Simulation summary

## h-BN (space group #194), nitrogen monovacancy (V$_\text{N}$), at the measured lattice, charge 0, spin 1/2, about Cs symmetry, nucleus: N with 3 B at 1.44 to 1.45 Å, 3.94 Å from the atom with the most spin, mean of 2 alike
r2SCAN on HSE06 geometries results
quadrupolar coupling constant C$_Q$ for nitrogen-14: -0.02 MHz
atomic spin population (Voronoi partitioning): 0.005 electrons

## beta-Si3N4 (space group P63/m), Zn on Si's site, charge -1, spin 1/2, about Cs symmetry, nucleus: N with 3 Si at 1.73 to 1.77 Å, 2.85 Å from the atom with the most spin, mean of 2 alike
r2SCAN on HSE06 geometries results
quadrupolar coupling constant C$_Q$ for nitrogen-14: -1.58 MHz
atomic spin population (Voronoi partitioning): 0.078 electrons

## wurtzite AlN, carbon on the aluminum site (C$_\text{Al}$), charge -2, spin 1/2, about Cs symmetry, nucleus: N with 4 Al at 1.80 to 2.16 Å, 2.78 Å from the atom with the most spin
r2SCAN on HSE06 geometries results
remark: this charge is never the stable one
quadrupolar coupling constant C$_Q$ for nitrogen-14: -0.41 MHz
atomic spin population (Voronoi partitioning): 0.048 electrons

## 4H-CSi, nitrogen–nitrogen defect pair (N$_\text{C}$–N$_\text{i}$), 4H polytype, charge +1, spin 1/2, on the quasi-cubic site of C, about Cs symmetry, nucleus: N with 1 C at 1.38 Å and 2 Si at 1.67 to 1.72 Å, part of the defect, 1.38 Å from the atom with the most spin
r2SCAN on HSE06 geometries results
quadrupolar coupling constant C$_Q$ for nitrogen-14: -3.37 MHz
atomic spin population (Voronoi partitioning): 0.069 electrons

## cubic diamond (C), nitrogen-vacancy (NV) center (N$_\text{C}$–V$_\text{C}$), charge -2, spin 1/2, about Cs symmetry, nucleus: N with 3 C at 1.46 Å, part of the defect, 2.73 Å from the atom with the most spin
r2SCAN on HSE06 geometries results
quadrupolar coupling constant C$_Q$ for nitrogen-14: -7.43 MHz
atomic spin population (Voronoi partitioning): 0.005 electrons

## N$_2$OSi$_2$ (space group #36), nitrogen monovacancy (V$_\text{N}$), charge 0, spin 1/2, about C1 symmetry, nucleus: N with 3 Si at 1.71 to 1.72 Å, 4.67 Å from the atom with the most spin
r2SCAN on HSE06 geometries results
remark: a lower, rearranged state exists; the state is in doubt
quadrupolar coupling constant C$_Q$ for nitrogen-14: -1.71 MHz
atomic spin population (Voronoi partitioning): 0.053 electrons

## hexagonal GaN, fluorine–fluorine defect pair (F$_\text{i}$–F$_\text{i}$), charge -1, spin 1/2, about Cs symmetry, nucleus: N with 4 Ga at 1.92 to 1.97 Å, 2.69 Å from the atom with the most spin, mean of 2 alike
r2SCAN on HSE06 geometries results
quadrupolar coupling constant C$_Q$ for nitrogen-14: -0.57 MHz
atomic spin population (Voronoi partitioning): 0.051 electrons

## monoclinic HfO$_2$ (space group #14), nitrogen–hydrogen defect pair (N$_\text{O}$–H$_\text{i}$), charge +1, spin 1/2, on the O site with 3 Hf at a mean 2.08 Å, about C1 symmetry, nucleus: N with 1 H at 1.03 Å and 3 Hf at 2.17 to 2.50 Å, part of the defect and with the most spin
PBEsol on HSE06 geometries results
remark: this charge is never the stable one; the sign means little, as η is near 1
quadrupolar coupling constant C$_Q$ for nitrogen-14: 4.03 MHz